{"compound": "tetragonal V2CoAu", "space_group": "P4/mmm, #123", "method": "MACE-MPA-0 (machine-learned potential)", "elastic stiffness coefficient c11 [GPa]": 186.8, "elastic stiffness coefficient c12 [GPa]": 210.1, "elastic stiffness coefficient c13 [GPa]": 135.2, "elastic stiffness coefficient c33 [GPa]": 203.3, "elastic stiffness coefficient c44 [GPa]": 59.94}
{"compound": "cubic sodium tetrathiotantalate (Na3TaS4)", "space_group": "I-43m, #217", "method": "PET-OMat-S (machine-learned potential)", "elastic stiffness coefficient c11 [GPa]": 42.77, "elastic stiffness coefficient c12 [GPa]": 12.49, "elastic stiffness coefficient c44 [GPa]": -6.79}
{"compound": "Mn2CuZn", "space_group": "P4/mmm", "method": "PET-OMat-S (machine-learned potential)", "remark": "not the ground state", "elastic stiffness coefficient c11 [GPa]": 91.57, "elastic stiffness coefficient c12 [GPa]": 96.30, "elastic stiffness coefficient c13 [GPa]": 85.11, "elastic stiffness coefficient c33 [GPa]": 102.8, "elastic stiffness coefficient c44 [GPa]": 86.95}
{"compound": "trigonal YGaAlN3", "space_group": "P3m1, #156", "method": "PBE", "remark": "doubtful: the cell is unstable against strain in DFT", "elastic stiffness coefficient c11 [GPa]": 338.8, "elastic stiffness coefficient c12 [GPa]": 136.0, "elastic stiffness coefficient c13 [GPa]": 82.75, "elastic stiffness coefficient c33 [GPa]": 415.8, "elastic stiffness coefficient c44 [GPa]": 21.15}